Hf2AlB6 (P6/mmm, No. 191) by HSE06 -> electronic DOS in a window of about ±0.2 eV centered on the Fermi energy 0.120 states/eV per atom
BaPdZn2 (Cmcm, No. 63) by HSE06 -> electronic DOS in a window of about ±0.2 eV centered on the Fermi energy 0.405 states/eV per atom
ordered Sr1.5Ca0.5Zn, (110) surface slab, approximately 8 Å thick, with Ba on the outermost Ca sites by HSE06 -> electronic DOS in a window of about ±0.2 eV centered on the Fermi energy 0.866 states/eV per atom
Ag3Cu (P4/nmm, No. 129), (100) facet, film thickness 7.1 Å by PBEsol -> electronic DOS in a window of about ±0.2 eV centered on the Fermi energy 0.299 states/eV per atom
WReO6 (Amm2, No. 38), free-standing 2D crystal, 1 ML by LDA -> electronic DOS in a window of about ±0.2 eV centered on the Fermi energy 0.370 states/eV per atom
Sn, (110) film, about 8 Å thick, with Bi for the outermost Sn by BLYP -> electronic DOS in a window of about ±0.2 eV centered on the Fermi energy 0.481 states/eV per atom
Pt5Cu (C2/m, No. 12), (110) facet, film thickness 10.7 Å by HSE06 -> electronic DOS in a window of about ±0.2 eV centered on the Fermi energy 0.681 states/eV per atom
NpN (Fm-3m, No. 225), (001) facet, film thickness 4.8 Å by LDA -> electronic DOS in a window of about ±0.2 eV centered on the Fermi energy 3.057 states/eV per atom, spin polarisation in the vicinity of the Fermi level 95.93 %
YAu4Zn3 (R-3m, No. 166) by N12 -> electronic DOS in a window of about ±0.2 eV centered on the Fermi energy 0.392 states/eV per atom
YCuP (P-6m2) by HSE06 -> electronic DOS in a window of about ±0.2 eV centered on the Fermi energy 0.369 states/eV per atom, ⟨vF⟩ 5.382 10⁵ m/s
PdAl2 (Fm-3m, No. 225), (110) facet, film thickness 10.4 Å by rMGGAC -> electronic DOS in a window of about ±0.2 eV centered on the Fermi energy 0.436 states/eV per atom
Pt7Ag6 (R-3m, No. 166), (10-11) facet, film thickness 13.5 Å by r2SCAN+SOC -> electronic DOS in a window of about ±0.2 eV centered on the Fermi energy 0.561 states/eV per atom
SrLaAuGe (F-43m, No. 216) by r2SCAN -> electronic DOS in a window of about ±0.2 eV centered on the Fermi energy 0.097 states/eV per atom
MnFe3PtPd (Pmm2, No. 25), (110) facet, film thickness 6.4 Å by r2SCAN -> electronic DOS in a window of about ±0.2 eV centered on the Fermi energy 0.558 states/eV per atom, spin polarisation in the vicinity of the Fermi level -41.96 %, max. atomic spin moment ms 4.097 Bohr magnetons
Mg6RhAg2 (P-3m1, No. 164), (10-10) facet, film thickness 8.0 Å by vdW-DF (remark: doubtful) -> electronic DOS in a window of about ±0.2 eV centered on the Fermi energy 0.471 states/eV per atom
NbW6Mo5 (Immm, No. 71), (001) facet, film thickness 20.1 Å by r2SCAN+SOC (remark: doubtful) -> electronic DOS in a window of about ±0.2 eV centered on the Fermi energy 0.571 states/eV per atom
MnCu2Ga (Fm-3m, No. 225), (110) facet, film thickness 8.3 Å by BEEF-vdW -> electronic DOS in a window of about ±0.2 eV centered on the Fermi energy 0.450 states/eV per atom, max. atomic spin moment ms 3.916 Bohr magnetons
HfZn8 (I4/mmm) by r2SCAN+SOC -> electronic DOS in a window of about ±0.2 eV centered on the Fermi energy 0.315 states/eV per atom
Pt2Ni3Al5 (P4/mmm, No. 123), (110) facet, film thickness 8.3 Å by optPBE-vdW -> electronic DOS in a window of about ±0.2 eV centered on the Fermi energy 0.451 states/eV per atom
Ba2NiGe (R3m, No. 160), (11-20) facet, film thickness 8.5 Å by PBEsol -> electronic DOS in a window of about ±0.2 eV centered on the Fermi energy 1.050 states/eV per atom
Y4Zn3Al (R-3m), (10-10) surface, 7.2 Å film by HSEsol -> electronic DOS in a window of about ±0.2 eV centered on the Fermi energy 0.740 states/eV per atom
Sc2CoAl4Ge2 (I4/mmm, No. 139) by LDA -> electronic DOS in a window of about ±0.2 eV centered on the Fermi energy 0.274 states/eV per atom
Y3Se2 (R-3m, No. 166), (11-20) facet, film thickness 5.8 Å by PBEsol -> electronic DOS in a window of about ±0.2 eV centered on the Fermi energy 1.044 states/eV per atom
AgSn (I4/m), (100) surface, 5.3 Å film by r2SCAN (remark: doubtful) -> electronic DOS in a window of about ±0.2 eV centered on the Fermi energy 0.446 states/eV per atom